| crystal | space group | system | functional | remark | result |
|---|---|---|---|---|---|
| vacancy-compensated B-doped Pca2₁ Hf0.5Zr0.5O2, B on 6.25% of cation sites and vacancies on 1.56% of O sites | - | stress-free, one quasi-random Hf15Zr15B2O63 cell | r²SCAN+rVV10 | - | effective CN of O 3.1; mean O bond length 2.057 Å |
| h-BN | P63/mmc | Ir on B's site | HSE06 | - | shortest Ir–N bond length, q = +2 1.85 Å; displacement of Ir from the lattice site in charge state +2 1.14 Å; shortest Ir–N bond length, q = +1 1.88 Å; displacement of Ir from the lattice site in charge state +1 1.19 Å; shortest Ir–N bond length, q = 0 1.94 Å; displacement of Ir from the lattice site in charge state 0 1.28 Å |
| aqueous cleavage of the Si-H bond of Si(OSiH3)3-H (a cluster model of silicon's native oxide) by two HF | - | 3 further explicit waters, etchant at 1 mol/L, its parts already together, associative path | ωB97M-V/C-PCM//B3LYP-D4 | this method missed its lab check; the change with temperature is unreliable | lg(k/s⁻¹) per bond from Eyring theory at 80 °C and c(preassociated etchant) = 1 mol/L -4.4 |
| pristine Rh(111) | - | surface Rh atom (bonded to 9 Rh, and to Cl of the adsorbate; 0.1 Å above the adsorbate-free surface's top heavy atom; one of 7 alike) beside the adsorbed product of the step MoCl5 → MoCl4* + Cl*, coverage 1.01 per nm² | RPBE ΔSCF on r²SCAN+rVV10 geometries | its lab check passed, but had no case like this; the product may have lower forms | Rh 3d5/2 core-electron binding energy (CEBE) from E_F on a scale anchored to one measured line 306.86 eV; Rh 3d5/2 BE shift from the substrate signal -0.36 eV |
| co-substituted orthorhombic HfO2 (space group Pbcn, No. 60) with 6.25% Al occupancy of the cation sites and 3.12% F occupancy of the anion sites | - | stress-free, one quasi-random Hf30Al2O62F2 cell | PBEsol | not checked against measurements | energy relative to the polar orthorhombic Pca2_1 phase 36.1 meV per formula unit |
| PdSi | Pnma, no. 62 | Pd-site vacancy | r²SCAN + dilute-defect thermodynamics | not checked against measurements | low-T effective defect formation energy, E_f^eff, for the on-stoichiometry crystal 0.82 eV |
| Pca2_1 Hf0.5Zr0.5O2 (111) slab in vacuum (8 cation layers) | - | polar axis c, Hf and Zr in alternate planes, with 4 × (O replaced by 2 F) on each face per 45 Å² cell | r²SCAN+rVV10 | not checked against measurements; includes the effect of the field from its faces' net charge | surface excess stress per side of the slab, parallel to the 7.14 Å cell axis (negative if compressive) -1.06 N/m; surface excess stress per side of the slab, at right angles to the 7.14 Å cell axis (negative if compressive) -1.19 N/m; magnitude of the excess shear stress per face along the 7.14 Å cell edge 0.06 N/m |
| As dangling bond (backed by two Ga and one As) near the interface of Al2O3 on As-terminated GaAs(001) | - | 1.6 Å into the GaAs from interface 2, the lower As-terminated (001) face of GaAs against Al2O3, total charge 0, reaction: As-H → bare As + H in a nearby bond | RPBE | one path at one site in one model; a route with other bond changes is lower; the bonds that change differ from those named; not checked against measurements | forward energy barrier 1.01 eV; barrier height for the reverse reaction 1.42 eV |
| fluorinated (0001)-oriented alpha-phase Al2O3, fluorine areal density 15.3×10¹⁴ cm⁻² | - | ligand transfer F* + AlCl3 → Cl* + AlFCl2, which hands Cl to a top Al atom (originally bonded to 3 O and 3 F), 1.37 nm² cell | rev-vdW-DF2//r²SCAN+rVV10 | r2SCAN+rVV10 missed its lab check on barriers; a surface atom is also pulled from its site; the product has a lower form | largest cumulative energy rise from any state to a later one on the reaction and desorption pathway 2.56 eV |
| SiH(NMe2)3 adsorbed on bare Ir(111) | - | coverage 0.98 per nm², intact | rev-vdW-DF2 | at best metastable, as a reacted form is lower in r2SCAN+rVV10 | shortest adsorbate–surface H–Ir distance 1.72 Å |
| solution-phase equilibrium [Sb(OH)(H2O)4]²⁺ ⇌ [Sb(OH)2(H2O)2]⁺ + H⁺ + H2O (solvent: water) | - | - | r²SCAN-D4/SMD//B3LYP-D4 with 12 explicit outer waters | the same calculation in ωB97M-V/SMD missed its lab check; the method's mean absolute error on like measurements is 2.6 log units | acid ionization constant (pK_a) at 25 °C -4.8 |
| the gas-phase dissociation AlH2(NEt2) → AlH(NEt2) + H | - | - | r²SCAN-D4//ωB97X-D3(BJ) | not checked against measurements | bond dissociation energy D_0 3.44 eV |
| gas-phase ion-pair formation e⁻ + Zn(SMe) → Zn⁺ + SMe⁻ + e⁻ | - | - | B2GP-PLYP-D3(BJ)//ωB97X-D3(BJ) | not checked against measurements | thermodynamic energy threshold E_thr at 0 K 8.50 eV |
| ZnInGaO4 | R3m, no. 160 | In-site Hf | HSE06 | - | shortest Hf–O bond length, q = +1 2.10 Å; displacement of Hf from the lattice site in charge state +1 0.20 Å |
| gas-phase reaction between MoO2Br2 and SiH4 yielding the addition product Mo(SiH3O)(OH)Br2 | - | - | ωB97X-D3(BJ) | - | d(H–Si) of the broken bond in the product 4.84 Å; H-Si Mayer BO (cleaved bond, product) 0.00; length of the new hydrogen–oxygen bond in the reaction product 0.97 Å; Mayer bond order of the new H-O bond in the product 0.93; length of the new silicon–oxygen bond in the reaction product 1.67 Å; Mayer bond order of the new Si-O bond in the product 0.98 |
| PCl3 on clean RuAl(110) | - | coverage 1.00 per nm², intact | r²SCAN+rVV10 | at best metastable, as a reacted form is lower in r2SCAN+rVV10 | shortest adsorbate–surface Cl–Ru distance 2.46 Å; shortest adsorbate–surface P–Ru distance 2.14 Å; largest change in P-Cl bond length on adsorption 0.191 Å |
| aqueous half-reaction [SnF2(OH)2(H2O)2] + 2 H⁺ + 2 e⁻ ⇌ [SnF2(H2O)] + 3 H2O | - | - | PBE0-D3(BJ)/SMD//B3LYP-D4 with no outer waters | the same calculation in ωB97M-V/SMD missed its lab check; the method's mean absolute error on like measurements is 0.38 V | E⁰ vs. standard hydrogen electrode 0.46 V |
| the gas-phase dissociative electron attachment e⁻ + IrCl3(NH2) → IrCl3⁻ + NH2 | - | - | PBE0-D3(BJ)//ωB97X-D3(BJ) | not checked against measurements; a ground state's spin is unsure | thermodynamic energy threshold E_thr at 0 K -0.68 eV |
| GaAs (F-43m) with Ge replacing 3.7% of the As atoms (8.1×10²⁰ cm⁻³) | - | periodic array of neutral dopants, at the undoped r2SCAN lattice | r²SCAN | the same calculation in HSE06 missed its lab check | relative change in the optical effective mass due to spin-orbit coupling for the undoped host at the same hole density in the rigid-band approximation 23 % |
| the gas-phase dissociation Te(NH2) → Te + NH2 | - | - | CCSD(T)//ωB97X-D3(BJ) | not checked against measurements | bond dissociation energy D_0 2.17 eV |
| CaF2 | Fm-3m, no. 225 | F-site B | r²SCAN | this charge state isn't settled | Bader charge on B for defect charge state q = -4 -2.83 e |
| amorphous HfO2 with 6.7 OH per nm² | - | reaction [C2H3O2]* + Ru(EtCp)2 → EtCp* + [C2H3O2]Ru(EtCp)* (Ru(EtCp)2 = bis(ethylcyclopentadienyl)ruthenium) at a full inhibitor layer of acetic acid (bound by AcOH + OH* → C2H3O2* + H2O; 6.7 per nm²), less one molecule per cell,, 1.19 nm² cell, gas at 10 Pa | transition-state theory on ωB97M-V//r²SCAN+rVV10 | not checked against measurements; from a constrained structure, not a true saddle; one patch of a glass that a learned potential made; the final products' energy is unknown; with estimated vibrations | lg(r_net / s⁻¹) per site, competing pathways excluded, T = 150 °C -49.7; lg(r_net / s⁻¹) per site, competing pathways excluded, T = 250 °C -40.5; lg(r_net / s⁻¹) per site, competing pathways excluded, T = 350 °C -34.3 |
| H loss from adsorbed CH3NH2 to give CH2NH2* and H* on β-Mo2N(001) with Mo/N termination | - | - | harmonic transition-state theory on rev-vdW-DF2 | this method missed its lab check on barriers | log10 k_fwd (s⁻¹) at 200 °C 4.9; log10 k_fwd (s⁻¹) at 300 °C 6.1; log10 k_fwd (s⁻¹) at 400 °C 7.0; log10 of the reaction probability per gas-surface collision at 300 °C 0.0 |
| bare TiN(100) | - | reaction [C4H9S]* + Mo(cht)(CO)3 → [C4H9S]Mo(cht)(CO)2* + CO (Mo(cht)(CO)3 = tricarbonyl(cycloheptatriene)molybdenum) at a full inhibitor layer of butanethiol (bound by BuSH → C4H9S* + ½ H2; 5.6 per nm²), less one molecule per cell,, 1.78 nm² cell | rev-vdW-DF2//r²SCAN+rVV10 | not checked against measurements; a higher saddle may lie on the way; from a constrained structure, not a true saddle; the reference layer relaxed to a lower form; the true top may be higher | transition-state energy relative to the separated reactants 2.75 eV; activation energy from the adsorbed state 3.25 eV |
| Nb | Im-3m, no. 229 | isolated 2.97 nm thick (111) slab, 31 atomic layers | PBEsol on rescaled r²SCAN geometries | this method missed its lab check on elements' work functions | electron work function 3.92 eV |
| Cu | Fm-3m, no. 225 | Rh_Cu-C_i pair, 108-site supercell | r²SCAN | not checked against measurements | binding energy of the lowest-energy configuration found (positive = attractive) 0.514 eV |
| α-quartz SiO2 | P3221 | Pt on Si's site, charge 0, spin 1, about C2 symmetry, nucleus: O with 2 Si at 1.60 to 1.61 Å, 3.99 Å from the atom with the most spin, mean of 2 alike | r²SCAN on HSE06 geometries | in a test radical the isotropic part was over 25% off the all-electron value | Fermi contact hyperfine coupling a_iso of ¹⁷O -1.69 MHz; axial component of the ¹⁷O hyperfine tensor, (A∥ − A_iso)/2 -1.26 MHz |
| Cl/Ge(001)-(2×1) | - | neutral C atom on Ge's site, 1.28 nm² cell | RPBE//r²SCAN+rVV10 | r2SCAN+rVV10 missed its lab check | segregation energy from the ninth to the sixth atomic layer, negative if favourable -0.03 eV |
| the gas-phase dissociative ionization e⁻ + Ir(hfac)(CO)2 → Ir(hfac)(CO)⁺ + CO + 2 e⁻ | - | hfac: hexafluoroacetylacetonato | r²SCAN-D4//ωB97X-D3(BJ) | not checked against measurements | thermodynamic energy threshold E_thr at 0 K 11.63 eV |
| NbOBr + Br⁻ channel of DEA to gaseous NbOBr2 | - | - | CCSD(T)//ωB97X-D3(BJ) | not checked against measurements; some of this molecule's thresholds have a large triples correction | thermodynamic energy threshold E_thr at 0 K 0.97 eV |
| gas-phase dissociative ionization e⁻ + Al(SiMe3)Cl → AlCl + SiMe3⁺ + 2 e⁻ | - | - | PBE0-D3(BJ)//ωB97X-D3(BJ) | not checked against measurements | thermodynamic energy threshold E_thr at 0 K 7.45 eV |
| the reaction Ru(dmpd)2(g) + 7 HCHO(g) → Ru(s) + 7 C2H2(g) + 7 CO(g) + 11 H2(g) | - | dmpd: 2,4-dimethylpentadienyl | rev-vdW-DF2 | this method missed its lab check, putting depositions too far uphill | reaction energy without zero-point or thermal corrections 20.39 eV; reaction free energy at 200 °C with each gas at 1 bar 6.20 eV; reaction free energy at 300 °C with each gas at 1 bar 3.79 eV; reaction free energy at 400 °C with each gas at 1 bar 1.36 eV |